DFT results

Co<sub>2</sub>P (dicobalt phosphide) (Fm-3m) by DFT-PBEsol -> minimum optical phonon frequency ω<sub>min</sub> at the Γ point (imaginary modes negative) 310.2 cm⁻¹
Cd2 S3 Zn1 (Imm2), pressurized to 1.5 GPa by DFT-PBE -> minimum optical phonon frequency ω<sub>min</sub> at the Γ point (imaginary modes negative) 49.94 cm⁻¹
beta-PbO2 (P42/mnm) by MACE-MPA-0 (machine-learned potential) -> minimum optical phonon frequency ω<sub>min</sub> at the Γ point (imaginary modes negative) 67.39 cm⁻¹
BiAsO<sub>4</sub> (bismuth(III) arsenate) (I-4) by DFT-PBEsol -> minimum optical phonon frequency ω<sub>min</sub> at the Γ point (imaginary modes negative) 49.37 cm⁻¹